Task: estimate the r2SCAN result for NiPd8Al2 (Immm, orthorhombic).
Answer: cell volume per atom 15 Å³/atom

Task: estimate the r2SCAN+U result for Mn2O(PO4) (C2/c, monoclinic).
Answer: cell volume per atom 11 Å³/atom

Task: estimate the r2SCAN result for La3NiFeS7 (P63, hexagonal).
Answer: cell volume per atom 22 Å³/atom

Task: estimate the r2SCAN result for La4FeIn (Immm, orthorhombic).
Answer: cell volume per atom 30 Å³/atom